{"formula": "SnSr₂S₄", "sg": "Ama2, no. 40", "case": "Ga_Sn center, 1-in-4 replacement", "xc": "r2SCAN", "a-axis length [Å]": 9.917, "lattice parameter b [Å]": 10.37, "c-axis length [Å]": 7.311, "mean dopant-site bond length (CN = 4) [Å]": 2.295, "volume change per atom [%]": -1.787}